| Compound | System | Theory | Remark | Result |
|---|---|---|---|---|
| aqueous cleavage of the Si-O bond of Si(OH)2-O in the ring Si(OH)2O(SiH2O) (a cluster model of strained SiO2) by F⁻ | associative pathway, 3 additional explicit waters, etchant concentration 1 mol/L | ωB97M-V/SMD//B3LYP-D4 | this method missed its lab check | gas-phase electronic contribution to the activation free energy at 25 °C -124.0 kJ mol⁻¹; implicit solvation term in ΔG‡ (25 °C) 74.5 kJ mol⁻¹; zero-point energy contribution to the Gibbs free energy of activation at 25 °C 13.7 kJ mol⁻¹; finite-temperature enthalpy correction to the Gibbs free energy barrier (without ZPVE) at 25 °C -4.8 kJ mol⁻¹; entropic component of the activation free energy (−TΔS, 25 °C) 63.9 kJ mol⁻¹ |
| substrate-free Hf0.5Zr0.5O2 film 5 cation layers thick, cut parallel to the (111) plane of the monoclinic P21/c crystal | Hf and Zr on alternating planes, each surface covered with 3 HCl per 49 Å² cell | r2SCAN+rVV10 | not checked against measurements; sensitive to the arrangement of H; the k-mesh can miss a band edge | ionization energy (IE) on the side with the higher vacuum energy 8.04 eV; ionization potential (IP) at the face with the lower vacuum level 7.18 eV; electron affinity (EA) at the higher-vacuum-level face 4.64 eV; E_vac − E_CBM on the side where the vacuum level is lower 3.79 eV; calculated band gap (counting any surface states) 3.39 eV |
| amorphous SiO2 surface with 4.1 OH groups per nm² after Ru(tmm)(CO)3 reacts with O-H* to form O-Ru(CO)3(tmm·H)* | reaction Ru(CO)3(tmm·H)* + H2 → Ru(CO)2(tmm·H)(H2)* + CO, 1.45 nm² supercell, gas pressure 10 Pa | transition-state theory on rev-vdW-DF2//r2SCAN+rVV10 | not checked against measurements; a lower path may exist; one patch of a glass that a learned potential made; the ligand could probably leave far faster unaided; the slab has a lower form; with estimated vibrations | log10 of the net rate per site in s⁻¹ at 150 °C, for this reaction in the absence of competing ones -14.8; log10 of the net rate per site in s⁻¹ at 250 °C, for this reaction in the absence of competing ones -11.3; log10 of the net rate per site in s⁻¹ at 350 °C, for this reaction in the absence of competing ones -8.9; log10 of the net rate per site in s⁻¹ at 450 °C, for this reaction in the absence of competing ones -7.2 |
| SiHCl2(a) → SiCl2(a) + H(a) step on the C49-TiSi2(021) slab terminated by Si (bulk cell with a < c < b) | - | optB88-vdW//rev-vdW-DF2 | the same calculation in rev-vdW-DF2 missed its lab check | energy barrier for the surface reaction from the adsorbed initial state 0.48 eV |